Calculated properties

formula & system & theory & remark & result \\
\hline
As_In defect near the interface between HfO$_{2}$ and In-terminated InAs(001) & 3.5 Å into the InAs from interface 2, the lower cation-terminated (001) face of InAs against HfO2, at a site bonded to 4 As & HISS & one site in one model; one charge is only metastable; the same calculation in HSE06 missed its lab check & +2/+1 trap level above the InAs valence band edge 0.70 eV; +2/0 trap level above the InAs valence band edge 0.65 eV; +1/0 trap level above the InAs valence band edge 0.59 eV \\
an O vacancy near the interface of Al2O3 on In-terminated InAs(001) & 1.8 Å into the amorphous Al2O3 from interface 2, the lower cation-terminated (001) face of InAs against Al2O3, at a site bonded to 3 Al & HSE06 hybrid DFT & one site in one model; one charge is only metastable; the defect moves or rebonds away from this site; not converged with the cell's size; a lower structure may be missing; this method missed its lab check & +2/0 trap level above the InAs valence band edge 2.59 eV; energy from the +2/0 defect transition level up to the InAs CBM -2.34 eV; thermodynamic charge-state transition energy (+2/0) measured from the valence band top of amorphous Al$_{2}$O$_{3}$ 4.50 eV; (+2/0) charge transition level below the CBM of amorphous Al$_{2}$O$_{3}$ 0.94 eV \\